Computed values

[r2SCAN on r2SCAN+rVV10 geometries] AlN(10-10), with one NH2 on each top Al and one H on each top N, C atom (in C9H17N2Zr; bonded to H, 2 C and Zr; one of 5 alike) of the adsorbed product of the step N-H* + ZrCp(NMe2)3 → N-Zr(C5H5)(NMe2)2* + HNMe2, coverage 1.08 per nm² (remark: the product may have lower forms): ground-state QTAIM charge of C = -0.25 e, Bader charge on core-ionised C, counting the hole's positive charge = -1.28 e, number of electrons gained by the adsorbate on core-hole formation from Bader analysis, which overestimates the charge transfer = 0.17, spread of initial-state C 1s binding-energy shifts over like sites (maximum minus minimum) = 0.21 eV
[r²SCAN] amorphous mixed oxide of indium, gallium and zinc in the atomic proportions 1:1:2, Zn atom (bonded to 4 O; 3.40 Å from the defect) at an O vacancy (charge +2; the missing O was bonded to 2 In and 2 Zn; nearest metals Zn at 2.3 Å, In at 2.3 Å, In at 2.3 Å, Zn at 2.8 Å and Zn at 3.2 Å) (remark: such values missed their lab check; a learned potential made the glass): QCC C_Q for Zn-67 = 28.2 MHz, asymmetry parameter η of the electric field gradient tensor = 0.57